DFT results

Q: What does SCAN+rVV10 give for an iron atom occupying a magnesium lattice site in Mg2InCr3S8 in R-3m (1 in 4) (remark: not the ground state)?
A: The calculated widest band gap in the vicinity of the Fermi level is 0.757 eV and the calculated gap between the highest occupied and lowest unoccupied levels is 0.000 eV.